At the r2SCAN+U, by a search for non-collinear orders level, F2MnNa3O3Rh (P3m1) shows a net magnetic moment (non-collinear calculation) of 0.00 μB per formula unit.